Relaxed structures from a DFT study of interstitial Si near the interface of Si4O5N2 on Si(001)

They can include metastable forms and reference structures, such as a clean host or a free molecule. Learned potentials proposed many of the starting structures, and made any amorphous part.

A periodic cell (H6N22O54Si155), relaxed in r2SCAN:
237
Lattice="11.5491 0 0 0 11.5491 0 -0.5436 -0.5228 28.8671" pbc="T T T"
O 10.89 7.285 0.185
O 0.375 11.348 0.326
O 3.293 11.319 0.331
Si 9.295 3.829 0.522
O 5.144 6.017 0.581
Si 4.571 7.529 0.637
Si 4.936 11.247 0.633
Si 10.288 11.345 0.609
Si 5.183 3.277 0.837
Si 2.217 3.599 0.774
Si 9.441 7.443 1.013
Si 2.275 7.585 1.02
Si 1.837 11.355 1.13
Si 9.565 1.78 1.797
O 5.576 8.068 1.802
Si 5.478 5.233 2.026
Si 9.555 9.538 2.037
Si 5.487 1.447 2.131
Si 1.81 5.553 2.081
Si 9.39 5.49 2.2
Si 1.847 1.818 2.264
Si 5.536 9.651 2.275
Si 1.812 9.418 2.375
Si 7.589 1.712 3.242
Si 11.347 1.845 3.407
Si 11.396 5.548 3.43
Si 7.401 5.584 3.391
Si 7.602 9.633 3.403
Si 3.674 5.561 3.513
Si 11.354 9.421 3.544
Si 3.708 1.708 3.632
Si 3.691 9.548 3.721
Si 7.493 3.633 4.71
Si 7.494 7.584 4.686
Si 7.58 -0.07 4.799
Si 11.37 3.685 4.849
Si 11.355 7.469 4.824
Si 11.359 11.433 4.774
Si 3.701 3.673 4.899
Si 3.702 7.501 4.856
Si 3.643 11.43 5.027
Si 9.403 3.684 6.142
Si 9.395 7.514 6.119
Si 1.745 3.661 6.208
Si 5.644 3.654 6.186
Si 1.745 7.502 6.166
Si 5.634 7.531 6.151
Si 1.673 11.418 6.224
Si 5.651 11.419 6.183
Si 9.469 11.427 6.171
Si 9.443 1.776 7.544
Si 1.742 5.599 7.546
Si 5.639 5.605 7.511
Si 9.401 5.612 7.515
Si 1.718 9.451 7.487
Si 5.585 9.468 7.477
Si 9.426 9.462 7.477
Si 1.728 1.76 7.579
Si 5.621 1.751 7.555
Si 3.648 9.477 8.833
Si 7.478 9.471 8.817
Si 11.367 9.465 8.83
Si 3.684 1.732 8.882
Si 7.52 1.741 8.907
Si 11.365 1.757 8.909
Si 3.694 5.601 8.868
Si 7.509 5.613 8.911
Si 11.346 5.613 8.879
Si 3.661 -0.183 10.245
Si -0.187 3.675 10.235
Si 3.685 3.654 10.214
Si 7.493 3.666 10.234
Si -0.169 7.581 10.198
Si 3.667 7.559 10.193
Si 7.468 7.592 10.193
Si 7.464 11.339 10.231
Si -0.164 11.353 10.237
Si 9.421 3.621 11.542
Si 9.417 7.662 11.461
Si 9.416 11.283 11.509
Si 1.764 -0.171 11.637
Si 5.552 -0.182 11.644
Si 1.762 3.646 11.564
Si 5.575 3.664 11.603
Si 1.761 7.55 11.575
Si 5.56 7.609 11.585
Si 9.424 5.692 12.622
Si 9.339 1.614 12.832
Si 1.77 5.578 12.873
Si 5.524 5.65 12.858
Si 1.699 1.771 13.004
Si 5.505 1.752 12.999
Si 1.856 9.446 12.996
Si 9.459 9.461 12.995
Si 5.598 9.475 13.066
Si 11.269 5.546 13.997
Si 7.562 5.679 13.973
Si 11.212 1.611 14.216
Si 7.468 1.662 14.283
Si 3.661 5.673 14.299
Si -0.087 9.38 14.276
Si 3.606 1.841 14.426
Si 7.549 9.506 14.419
Si 3.719 9.472 14.524
Si 10.357 3.63 15.013
Si 7.812 3.758 15.24
Si 0.048 7.352 15.444
Si 7.704 7.44 15.52
Si -0.179 11.261 15.668
Si 3.656 -0.06 15.827
Si 3.663 3.831 15.757
Si 7.511 -0.141 15.894
Si 3.833 7.476 15.867
Si 5.883 4.399 16.686
Si 9.723 7.056 16.715
Si 5.936 6.764 16.863
Si 1.65 0.257 17.048
H 1.552 1.757 16.988
Si 1.813 6.912 16.982
Si 9.573 -0.119 17.123
Si 10.922 4.029 17.123
Si 5.52 -0.036 17.304
Si 1.793 4.443 17.302
N 9.854 5.413 17.414
O 8.129 2.44 17.733
Si 9.743 2.12 17.938
O 5.304 10.106 18.175
O 6.093 3.935 18.276
N 9.817 7.725 18.343
O 1.4 7.886 18.26
O 6.422 6.945 18.428
O 9.577 10.413 18.434
N 5.6 1.298 18.499
Si 6.811 2.539 18.658
O 2.316 3.78 18.726
Si 9.887 6.122 18.96
Si 9.43 9.059 19.327
Si 1.842 0.014 19.427
O 9.998 2.072 19.539
O -0.261 5.57 19.562
O 3.448 8.673 19.599
Si 4.435 9.955 19.561
N 3.552 -0.098 19.673
Si 1.84 8.423 19.723
Si 7.248 7.116 19.813
Si 4.571 1.278 19.912
N 7.846 8.75 19.916
N 1.155 1.584 20.127
N 8.617 6.002 20.089
N 1.215 10.033 20.08
O 7.3 2.414 20.186
Si 2.09 3.118 20.189
Si 11.057 1.562 20.631
N 3.611 2.531 20.734
O 10.381 9.09 20.702
O 7.637 -0.256 20.8
O 1.429 7.195 20.777
O 5.469 9.745 20.779
Si 0.549 5.785 20.943
H 6.245 6.893 20.855
O 10.68 0.041 20.961
Si 7.074 9.788 21.026
O 1.441 4.38 21.091
Si -0.079 10.211 21.194
Si 7.108 1.212 21.281
N 5.433 1.068 21.453
Si 9.065 5.684 21.721
O 10.688 2.473 21.914
N 10.789 5.926 22.084
H 3.001 0.481 22.196
Si 3.972 1.579 22.197
O 8.677 4.182 22.198
O 8.077 1.664 22.488
O 8.094 6.699 22.537
O 7.356 9.268 22.549
Si 9.267 2.756 22.663
O 0.553 10.339 22.694
O 5.622 7.474 23.346
Si 7.221 7.83 23.289
O 3.979 2.069 23.747
H 1.142 4.654 23.83
Si 10.958 6.2 23.772
O 10.812 7.779 24.136
O 9.643 2.672 24.212
Si 0.91 10.953 24.18
H 7.053 4.398 24.35
N 0.854 5.477 24.346
O 3.194 8.14 24.332
O 2.382 0.059 24.44
O -0.158 0.597 24.471
O 9.626 5.575 24.471
Si 4.679 7.549 24.667
N 7.808 7.773 24.902
Si 3.529 1.073 24.994
Si 10.438 1.687 25.202
N 7.083 4.982 25.173
N 0.836 9.564 25.182
Si 8.357 6.117 25.323
O 4.577 6.062 25.357
Si 10.889 8.788 25.409
O 4.838 0.246 25.472
Si 2.168 8.561 25.544
O 9.747 9.92 25.504
N 5.349 8.649 25.807
Si 1.336 5.589 26
Si 7.028 8.853 26.019
N 7.251 10.581 26.036
O 9.334 0.908 26.081
O -0.252 2.699 26.105
O 2.999 1.99 26.212
Si 5.703 5.177 26.165
O 1.775 7.13 26.208
Si 8.876 10.953 26.416
O 2.462 4.522 26.461
Si 5.903 -0.071 26.674
O 2.945 9.424 26.655
N 5.07 3.708 26.808
O 10.877 7.941 26.779
N 8.847 6.196 26.947
N -0.011 5.278 27.038
Si 3.383 3.332 27.069
Si 4.435 9.115 27.172
O 6.458 1.321 27.295
Si -0.363 3.637 27.412
O 6.268 6.06 27.415
Si 10.435 6.528 27.448
O 7.409 8.399 27.539
Si 6.045 2.77 27.931
Si 7.598 6.823 27.95
N 5.093 10.536 27.901
O 9.098 10.731 27.999
O 9.785 3.569 28.174
O 4.337 7.882 28.195
O 0.636 2.91 28.423
O 7.376 3.467 28.521
H 1.198 7.276 28.533
N 3.166 3.016 28.775

A periodic cell (H6N22O54Si155, charge +2), relaxed in r2SCAN:
237
Lattice="11.5491 0 0 0 11.5491 0 -0.5436 -0.5228 28.8671" pbc="T T T"
O 10.899 7.304 0.198
O 0.371 11.345 0.302
O 3.279 11.313 0.314
Si 10.279 11.396 0.53
Si 9.28 3.836 0.587
O 5.123 6.016 0.581
Si 4.549 7.529 0.638
Si 4.921 11.245 0.613
Si 2.191 3.547 0.669
Si 5.196 3.274 0.836
Si 9.447 7.445 1.027
Si 2.254 7.579 1.019
Si 1.825 11.342 1.116
Si 9.546 1.78 1.818
O 5.559 8.073 1.798
Si 5.456 5.237 2.028
Si 1.776 5.517 2.021
Si 9.534 9.572 1.984
Si 5.475 1.442 2.133
Si 1.824 1.814 2.235
Si 9.353 5.508 2.24
Si 5.522 9.656 2.266
Si 1.8 9.416 2.375
Si 7.57 1.713 3.26
Si 11.341 1.854 3.41
Si 7.365 5.605 3.417
Si 11.387 5.551 3.422
Si 7.594 9.651 3.389
Si 3.634 5.554 3.496
Si 11.328 9.448 3.519
Si 3.688 1.714 3.625
Si 3.679 9.558 3.722
Si 7.481 3.645 4.724
Si 7.482 7.609 4.697
Si 7.571 -0.069 4.816
Si 11.345 7.489 4.804
Si 11.356 11.445 4.777
Si 3.689 3.68 4.903
Si 11.367 3.699 4.854
Si 3.686 7.507 4.856
Si 3.636 11.437 5.041
Si 9.401 3.7 6.15
Si 9.396 7.53 6.12
Si 9.471 -0.109 6.181
Si 1.738 3.681 6.223
Si 5.633 3.668 6.204
Si 1.727 7.531 6.17
Si 5.625 7.552 6.166
Si 1.662 11.433 6.241
Si 5.65 11.422 6.214
Si 5.639 5.627 7.532
Si 9.408 5.631 7.524
Si 1.704 9.472 7.516
Si 5.607 9.472 7.532
Si 9.442 9.475 7.489
Si 1.724 1.78 7.598
Si 5.62 1.766 7.58
Si 9.449 1.793 7.553
Si 1.74 5.629 7.558
Si 3.643 9.499 8.849
Si 3.678 1.758 8.907
Si 7.534 1.759 8.923
Si 11.362 1.782 8.936
Si 3.693 5.641 8.891
Si 7.522 5.637 8.929
Si 11.348 5.637 8.9
Si 7.534 9.478 8.877
Si 11.354 9.483 8.882
Si 3.69 3.691 10.234
Si 7.518 3.689 10.248
Si 3.664 7.603 10.229
Si -0.178 -0.161 10.283
Si 3.661 -0.166 10.261
Si 7.504 -0.174 10.275
Si -0.172 3.704 10.264
Si -0.17 7.587 10.252
Si 7.535 7.585 10.265
Si 5.565 -0.152 11.641
Si 9.433 -0.196 11.62
Si 1.776 3.675 11.601
Si 5.6 3.712 11.604
Si 9.44 3.652 11.58
Si 1.755 7.568 11.629
Si 9.475 7.599 11.615
Si 5.584 7.697 11.584
Si 1.763 -0.171 11.655
Si 9.506 5.599 12.843
Si 5.59 5.735 12.806
Si 1.817 5.595 12.938
Si 9.364 1.732 12.95
Si 1.75 1.769 13.008
Si 5.546 1.78 12.976
Si 1.808 9.467 13.053
Si 5.611 9.549 13.108
Si 9.445 9.486 13.059
Si 7.551 5.837 14.04
Si -0.137 5.48 14.239
Si -0.244 1.593 14.273
Si 7.45 1.779 14.349
Si 3.766 5.725 14.268
Si 3.666 1.828 14.411
Si -0.141 9.395 14.369
Si 3.695 9.502 14.521
Si 7.559 9.639 14.503
Si 7.266 3.923 15.252
Si 10.897 3.485 15.541
Si -0.08 7.369 15.562
Si 7.597 7.583 15.623
Si 3.751 3.843 15.666
Si -0.234 -0.258 15.767
Si 3.692 -0.051 15.835
Si 3.811 7.511 15.849
Si 7.558 0.037 15.99
Si 8.914 3.924 16.765
Si 5.653 4.494 16.814
Si 9.557 7.101 16.834
Si 1.786 6.841 16.869
Si 1.666 0.238 17.027
H 11.126 2.486 16.968
Si 5.84 6.834 16.963
Si 2.182 4.483 17.237
Si 5.556 -0.047 17.308
Si 9.573 -0.037 17.375
Si 1.004 2.48 17.53
N 9.39 5.426 17.463
O 8.258 2.77 17.798
O 5.431 10.082 18.193
O 9.284 10.165 18.221
O 1.517 7.53 18.323
N 5.571 1.329 18.435
O 6.009 3.944 18.356
O 6.361 6.999 18.514
N 9.884 7.654 18.486
O 10.148 0.989 18.569
Si 6.842 2.578 18.628
O 2.68 4.351 18.842
Si 9.792 6.016 19.012
N 0.698 2.603 19.252
Si 1.862 11.052 19.277
Si 9.377 9.026 19.361
O 3.621 8.448 19.508
Si 4.525 9.806 19.537
N 3.537 -0.281 19.578
O -0.34 5.45 19.57
Si 2.041 8.062 19.739
Si 4.437 1.224 19.776
Si 11.037 1.541 19.803
Si 7.197 7.053 19.907
Si 2.054 3.418 20.04
O 7.37 2.262 20.114
N 8.535 5.918 20.138
N 7.871 8.653 20.056
N 1.389 9.596 20.081
O 0.481 0.215 20.276
N 3.278 2.336 20.579
O 10.31 9.619 20.628
O 1.503 6.99 20.844
O 5.47 9.658 20.827
O 7.568 -0.321 20.874
H 6.183 6.833 20.936
Si 0.469 5.71 20.966
O 10.175 1.973 21.077
Si 7.069 9.706 21.128
Si 0.177 10.239 21.083
O 1.421 4.383 21.203
N 5.287 1.115 21.306
Si 6.979 1.152 21.256
Si 9.03 5.596 21.752
H 2.922 0.313 22.116
Si 3.795 1.487 22.089
O 8.769 4.036 22.064
N 10.737 5.907 22.093
Si 9.228 2.522 22.321
O 7.869 1.648 22.512
O 8.044 6.568 22.588
O 7.355 9.19 22.637
O 0.492 10.556 22.618
Si 7.209 7.732 23.348
O 5.614 7.392 23.36
O 3.872 2.005 23.621
O 10.092 2.397 23.65
H 1.271 4.755 23.761
Si 10.925 6.135 23.798
O 10.719 7.713 24.132
Si 0.971 10.919 24.195
O 3.204 8.061 24.308
O 2.476 -0.066 24.396
H 7.089 4.267 24.434
N 0.837 5.45 24.354
O 9.606 5.464 24.479
O 0.013 0.551 24.701
Si 4.681 7.484 24.686
Si 3.55 1.037 24.941
N 7.802 7.695 24.945
Si 10.442 1.659 25.041
N 0.842 9.458 25.049
N 7.092 4.911 25.21
O 4.893 0.276 25.412
O 4.585 6.005 25.378
Si 8.363 6.042 25.362
Si 10.869 8.752 25.375
Si 2.175 8.497 25.508
O 9.762 9.917 25.453
O 9.171 0.915 25.696
N 5.343 8.604 25.811
O 10.965 2.808 26.023
Si 1.343 5.555 26.005
Si 7.022 8.806 26.043
N 7.238 10.53 26.019
O 3.001 1.964 26.138
Si 5.709 5.128 26.192
O 1.796 7.091 26.219
Si 8.856 10.989 26.288
O 2.473 4.482 26.432
O 2.926 9.408 26.599
Si 5.905 -0.093 26.652
N 5.08 3.655 26.808
O 10.88 7.939 26.765
Si 3.388 3.285 27.04
N -0.003 5.274 27.041
N 8.867 6.157 26.974
Si 4.406 9.1 27.153
O 6.47 1.279 27.301
Si -0.403 3.637 27.393
O 6.277 6.031 27.428
Si 10.451 6.529 27.464
O 7.421 8.374 27.562
Si 6.074 2.735 27.934
N 5.061 10.529 27.867
O 9.168 10.952 27.877
Si 7.607 6.793 27.97
O 0.727 2.833 28.206
O 4.301 7.882 28.191
O 9.902 3.627 28.386
O 7.439 3.425 28.458
H 1.194 7.305 28.53
N 3.186 2.969 28.748

A periodic cell (H6N22O54Si155), relaxed in r2SCAN:
237
Lattice="11.5491 0 0 0 11.5491 0 -0.5436 -0.5228 28.8671" pbc="T T T"
O 10.894 7.3 0.192
O 0.365 11.349 0.304
O 3.273 11.315 0.313
Si 10.273 11.392 0.545
Si 9.279 3.834 0.581
O 5.117 6.018 0.58
Si 4.545 7.532 0.636
Si 4.917 11.247 0.614
Si 2.197 3.555 0.681
Si 5.194 3.276 0.835
Si 9.444 7.447 1.024
Si 2.252 7.582 1.022
Si 1.82 11.347 1.119
Si 9.546 1.782 1.822
O 5.564 8.078 1.787
Si 5.454 5.239 2.029
Si 1.778 5.522 2.03
Si 9.534 9.568 1.994
Si 5.473 1.445 2.131
Si 1.824 1.819 2.238
Si 9.353 5.508 2.236
Si 5.522 9.659 2.266
Si 1.797 9.42 2.377
Si 7.568 1.717 3.264
Si 11.341 1.857 3.415
Si 7.366 5.605 3.417
Si 11.385 5.552 3.427
Si 7.591 9.651 3.396
Si 3.636 5.556 3.501
Si 11.329 9.448 3.527
Si 3.687 1.718 3.627
Si 3.679 9.559 3.723
Si 7.48 3.648 4.73
Si 7.481 7.608 4.702
Si 7.57 -0.066 4.818
Si 11.345 7.489 4.812
Si 11.355 11.447 4.783
Si 3.69 3.682 4.909
Si 11.367 3.7 4.861
Si 3.685 7.508 4.859
Si 3.634 11.44 5.038
Si 9.395 7.531 6.128
Si 1.664 -0.113 6.244
Si 9.469 -0.105 6.185
Si 1.739 3.683 6.231
Si 5.632 3.671 6.212
Si 9.401 3.701 6.158
Si 1.728 7.532 6.176
Si 5.622 7.551 6.169
Si 5.645 11.428 6.21
Si 5.64 5.628 7.541
Si 9.41 5.632 7.533
Si 1.704 9.475 7.519
Si 5.598 9.478 7.521
Si 9.439 9.479 7.495
Si 1.724 1.781 7.605
Si 5.619 1.765 7.585
Si 9.449 1.793 7.562
Si 1.741 5.631 7.568
Si 3.679 1.759 8.917
Si 7.532 1.758 8.931
Si 11.363 1.783 8.946
Si 3.693 5.642 8.904
Si 7.524 5.639 8.937
Si 11.351 5.638 8.913
Si 3.644 9.504 8.854
Si 7.515 9.485 8.863
Si 11.356 9.487 8.885
Si 3.686 3.691 10.247
Si 3.665 7.609 10.237
Si -0.176 -0.162 10.291
Si 3.659 -0.165 10.274
Si 7.502 -0.184 10.276
Si -0.172 3.703 10.278
Si 7.52 3.687 10.254
Si -0.168 7.595 10.258
Si 7.526 7.604 10.252
Si 9.429 -0.198 11.619
Si 5.568 -0.149 11.65
Si 1.776 3.668 11.621
Si 5.601 3.711 11.61
Si 9.436 3.652 11.59
Si 1.76 7.573 11.637
Si 9.457 7.628 11.593
Si 5.587 7.692 11.591
Si 1.764 -0.163 11.672
Si 9.498 5.642 12.793
Si 5.58 5.728 12.824
Si 1.793 5.604 12.941
Si 9.385 1.715 12.951
Si 1.723 1.763 13.042
Si 5.545 1.784 12.99
Si 1.81 9.472 13.069
Si 5.625 9.546 13.113
Si 9.475 9.492 13.071
Si 7.56 5.829 14.028
Si -0.196 5.454 14.18
Si 11.271 1.642 14.313
Si 7.466 1.786 14.338
Si 3.748 5.695 14.28
Si 3.663 1.829 14.425
Si -0.12 9.412 14.423
Si 3.712 9.491 14.526
Si 7.579 9.647 14.506
Si 7.358 3.919 15.27
Si -0.043 7.328 15.534
Si 11.128 3.553 15.593
Si 7.623 7.581 15.61
Si 3.738 3.831 15.704
Si -0.205 -0.216 15.81
Si 3.708 -0.063 15.836
Si 3.812 7.492 15.846
Si 7.603 0.054 15.989
Si 9.072 3.891 16.73
Si 5.695 4.475 16.782
Si 9.594 7.095 16.814
Si 1.808 6.765 16.88
Si 5.859 6.822 16.936
Si 1.713 0.368 17.011
H 11.052 1.867 17.179
Si 5.588 -0.043 17.288
Si 9.608 -0.012 17.418
Si 0.829 2.607 17.442
Si 2.227 4.427 17.383
N 9.394 5.436 17.455
O 8.331 2.768 17.787
O 9.238 10.125 18.149
O 5.462 10.083 18.184
O 6.065 3.944 18.335
O 1.525 7.53 18.304
N 5.608 1.333 18.424
O 6.364 7.006 18.498
N 9.9 7.656 18.476
Si 6.906 2.581 18.598
O 10.022 0.849 18.801
O 2.745 4.407 18.988
Si 9.798 6.019 18.992
Si 1.886 11.082 19.226
N 0.633 2.639 19.265
Si 9.386 9.037 19.323
O 3.636 8.447 19.501
Si 4.54 9.809 19.514
N 3.565 -0.281 19.564
O -0.342 5.459 19.576
Si 4.447 1.233 19.748
Si 2.047 8.07 19.71
Si 11.033 1.546 19.847
Si 7.206 7.063 19.881
N 1.407 9.612 20.038
O 7.41 2.265 20.099
Si 2.011 3.399 20.055
N 8.539 5.928 20.129
N 7.89 8.655 20.052
O 0.53 0.238 20.3
N 3.239 2.29 20.585
O 10.324 9.648 20.585
O 1.502 7.004 20.835
O 5.482 9.658 20.814
O 7.58 -0.317 20.888
H 6.201 6.849 20.923
Si 0.477 5.713 20.958
Si 0.201 10.256 21.035
Si 7.079 9.709 21.109
Si 6.993 1.165 21.234
O 10.22 1.965 21.176
O 1.395 4.377 21.245
N 5.302 1.142 21.283
Si 9.032 5.604 21.731
H 2.994 0.236 22.131
Si 3.798 1.458 22.062
O 8.766 4.051 22.067
N 10.734 5.923 22.09
Si 9.219 2.535 22.338
O 7.854 1.665 22.513
O 8.046 6.558 22.602
O 7.352 9.189 22.629
O 0.502 10.518 22.597
Si 7.207 7.732 23.33
O 5.609 7.391 23.359
O 3.857 1.991 23.602
O 10.018 2.448 23.717
H 1.329 4.85 23.713
Si 10.917 6.14 23.785
O 10.701 7.717 24.134
Si 0.952 10.911 24.158
O 3.195 8.062 24.309
O 2.447 -0.061 24.406
H 7.081 4.285 24.419
N 0.828 5.454 24.352
O 9.615 5.468 24.498
O -0.029 0.539 24.643
Si 4.676 7.488 24.68
Si 3.535 1.039 24.922
N 7.79 7.699 24.939
Si 10.431 1.657 25.048
N 0.831 9.461 25.049
N 7.09 4.914 25.209
O 4.875 0.271 25.408
O 4.581 6.009 25.378
Si 8.36 6.05 25.353
Si 10.862 8.751 25.373
Si 2.163 8.5 25.505
O 9.751 9.912 25.472
O 9.178 0.914 25.745
N 5.333 8.609 25.806
O 11.007 2.773 26.041
Si 1.336 5.557 25.996
Si 7.014 8.809 26.033
N 7.228 10.534 26.019
O 3.001 1.97 26.128
Si 5.708 5.132 26.188
O 1.795 7.092 26.222
Si 8.848 10.984 26.307
O 2.467 4.488 26.434
Si 5.89 -0.092 26.644
O 2.916 9.409 26.598
N 5.076 3.66 26.806
O 10.881 7.937 26.765
Si 3.384 3.288 27.035
N -0.011 5.271 27.033
N 8.858 6.165 26.97
Si 4.397 9.102 27.149
O 6.455 1.282 27.294
Si -0.399 3.633 27.393
O 6.272 6.032 27.429
Si 10.445 6.526 27.457
O 7.408 8.378 27.555
Si 6.066 2.737 27.931
N 5.052 10.531 27.864
O 9.146 10.927 27.897
Si 7.601 6.799 27.967
O 0.721 2.844 28.23
O 4.293 7.881 28.185
O 9.889 3.625 28.365
O 7.434 3.421 28.456
H 1.193 7.301 28.533
N 3.184 2.971 28.744

A periodic cell (H6N22O54Si155, charge +1, net moment 1 μB), relaxed in r2SCAN:
237
Lattice="11.5491 0 0 0 11.5491 0 -0.5436 -0.5228 28.8671" pbc="T T T"
O 10.898 7.305 0.195
O 3.276 11.32 0.311
O 0.368 11.352 0.303
Si 10.276 11.395 0.54
Si 9.28 3.838 0.584
O 5.119 6.022 0.58
Si 4.546 7.535 0.638
Si 4.919 11.25 0.611
Si 2.197 3.556 0.676
Si 5.197 3.279 0.834
Si 9.446 7.45 1.026
Si 2.252 7.587 1.019
Si 1.823 11.351 1.117
Si 9.546 1.785 1.819
O 5.559 8.08 1.794
Si 5.455 5.243 2.028
Si 1.778 5.526 2.025
Si 9.534 9.574 1.991
Si 5.474 1.448 2.131
Si 1.824 1.823 2.236
Si 9.352 5.512 2.238
Si 5.521 9.664 2.265
Si 1.799 9.424 2.376
Si 7.569 1.722 3.26
Si 11.34 1.862 3.411
Si 7.365 5.612 3.416
Si 11.387 5.558 3.424
Si 7.592 9.658 3.392
Si 3.636 5.563 3.498
Si 11.329 9.454 3.524
Si 3.687 1.725 3.623
Si 3.678 9.567 3.722
Si 7.479 3.654 4.726
Si 7.481 7.616 4.698
Si 7.57 -0.058 4.814
Si 11.345 7.496 4.808
Si 11.354 11.454 4.779
Si 3.688 3.689 4.905
Si 11.366 3.706 4.856
Si 3.686 7.516 4.857
Si 3.633 11.449 5.036
Si 9.394 7.539 6.123
Si 1.662 -0.104 6.24
Si 5.644 -0.11 6.206
Si 9.468 -0.098 6.181
Si 1.738 3.69 6.226
Si 5.631 3.68 6.206
Si 9.399 3.709 6.152
Si 1.727 7.54 6.172
Si 5.624 7.563 6.167
Si 5.638 5.638 7.534
Si 9.407 5.64 7.527
Si 1.703 9.485 7.515
Si 5.601 9.492 7.52
Si 9.438 9.487 7.489
Si 1.722 1.79 7.601
Si 5.617 1.776 7.58
Si 9.447 1.802 7.556
Si 1.739 5.639 7.562
Si 3.644 9.514 8.846
Si 3.677 1.769 8.911
Si 7.53 1.77 8.925
Si 11.36 1.793 8.94
Si 7.52 5.648 8.931
Si 11.347 5.648 8.904
Si 3.691 5.652 8.896
Si 7.52 9.502 8.865
Si 11.353 9.498 8.879
Si 3.687 3.702 10.239
Si -0.175 7.605 10.248
Si 3.66 7.62 10.227
Si 7.516 7.613 10.243
Si -0.178 -0.15 10.286
Si 3.66 -0.156 10.265
Si 7.507 -0.162 10.28
Si -0.175 3.715 10.27
Si 7.518 3.697 10.25
Si 9.436 -0.167 11.63
Si 5.567 -0.147 11.644
Si 1.775 3.686 11.607
Si 5.6 3.715 11.607
Si 9.436 3.672 11.585
Si 1.753 7.588 11.624
Si 9.447 7.644 11.579
Si 5.579 7.696 11.584
Si 1.763 -0.157 11.66
Si 5.576 5.734 12.818
Si 9.476 5.661 12.786
Si 1.794 5.62 12.926
Si 1.746 1.776 13.017
Si 5.556 1.783 12.982
Si 9.399 1.754 12.971
Si 1.799 9.482 13.06
Si 5.61 9.546 13.107
Si 9.447 9.506 13.055
Si 7.548 5.838 14.035
Si -0.198 5.528 14.159
Si -0.227 1.684 14.319
Si 7.468 1.787 14.343
Si 3.741 5.703 14.269
Si 3.671 1.82 14.411
Si -0.15 9.433 14.389
Si 3.695 9.484 14.52
Si 7.56 9.641 14.5
Si 7.326 3.921 15.264
Si -0.084 7.381 15.539
Si 11.085 3.635 15.567
Si 7.597 7.585 15.623
Si 3.73 3.823 15.681
Si -0.221 -0.207 15.782
Si 3.708 -0.071 15.83
Si 3.797 7.485 15.848
Si 7.577 0.041 15.983
Si 9.027 3.911 16.74
Si 5.67 4.472 16.797
Si 9.565 7.105 16.829
Si 1.766 6.794 16.859
Si 1.704 0.212 17.034
Si 5.837 6.818 16.952
H 11.085 2.116 17.093
Si 2.099 4.411 17.235
Si 5.576 -0.055 17.294
Si 9.579 -0.039 17.401
Si 0.919 2.422 17.547
N 9.375 5.442 17.46
O 8.314 2.769 17.783
O 5.449 10.074 18.187
O 9.262 10.118 18.171
O 6.046 3.93 18.341
O 1.521 7.498 18.316
N 5.598 1.32 18.423
O 6.351 6.991 18.51
N 9.902 7.648 18.488
Si 6.891 2.569 18.602
O 10.068 0.891 18.706
O 2.618 4.352 18.848
Si 9.792 6.011 19.003
N 0.662 2.57 19.293
Si 9.382 9.019 19.344
Si 1.877 11.023 19.265
O 3.631 8.435 19.493
Si 4.534 9.796 19.523
N 3.552 -0.291 19.575
O -0.349 5.432 19.573
Si 2.05 8.037 19.724
Si 4.447 1.222 19.753
Si 11.024 1.502 19.853
Si 7.197 7.049 19.894
Si 2.023 3.392 20.038
N 7.876 8.645 20.05
O 7.403 2.248 20.097
N 8.534 5.917 20.135
N 1.405 9.569 20.083
O 0.503 0.187 20.293
N 3.278 2.326 20.565
O 10.314 9.619 20.61
O 1.512 6.966 20.838
O 5.475 9.647 20.82
O 7.575 -0.329 20.88
H 6.191 6.834 20.933
Si 0.472 5.691 20.959
Si 7.074 9.698 21.117
Si 0.19 10.216 21.072
Si 6.987 1.15 21.24
O 10.195 1.931 21.154
O 1.408 4.361 21.219
N 5.297 1.121 21.288
Si 9.031 5.592 21.741
H 2.942 0.298 22.111
Si 3.801 1.482 22.066
O 8.773 4.032 22.057
N 10.737 5.907 22.091
Si 9.216 2.517 22.341
O 7.85 1.652 22.515
O 8.045 6.552 22.598
O 7.357 9.18 22.63
O 0.493 10.521 22.617
Si 7.209 7.725 23.339
O 5.612 7.389 23.359
O 3.871 2 23.604
O 10.04 2.425 23.699
H 1.304 4.8 23.739
Si 10.923 6.136 23.79
O 10.715 7.715 24.129
Si 0.963 10.913 24.181
O 3.2 8.061 24.31
O 2.464 -0.061 24.395
H 7.087 4.274 24.429
N 0.835 5.453 24.353
O 9.614 5.466 24.49
O -0.008 0.546 24.668
Si 4.679 7.486 24.684
Si 3.546 1.04 24.925
N 7.798 7.695 24.942
Si 10.438 1.657 25.053
N 0.838 9.46 25.056
N 7.093 4.912 25.211
O 4.886 0.274 25.406
O 4.584 6.007 25.379
Si 8.364 6.044 25.359
Si 10.867 8.75 25.373
Si 2.171 8.498 25.51
O 9.758 9.913 25.462
O 9.18 0.912 25.734
N 5.339 8.606 25.807
O 10.992 2.789 26.037
Si 1.341 5.557 26.002
Si 7.019 8.807 26.036
N 7.234 10.532 26.017
O 3.004 1.969 26.127
Si 5.71 5.13 26.191
O 1.798 7.092 26.223
Si 8.853 10.982 26.302
O 2.471 4.484 26.432
Si 5.899 -0.091 26.645
O 2.924 9.409 26.599
N 5.08 3.657 26.806
O 10.88 7.936 26.763
Si 3.388 3.286 27.036
N -0.005 5.274 27.038
N 8.863 6.16 26.974
Si 4.405 9.103 27.151
O 6.464 1.282 27.295
Si -0.398 3.636 27.396
O 6.276 6.032 27.429
Si 10.449 6.527 27.462
O 7.416 8.376 27.557
Si 6.072 2.737 27.932
N 5.058 10.533 27.863
O 9.154 10.929 27.89
Si 7.605 6.797 27.969
O 0.726 2.84 28.221
O 4.3 7.884 28.188
O 9.897 3.629 28.377
O 7.439 3.424 28.454
H 1.192 7.311 28.531
N 3.187 2.972 28.745
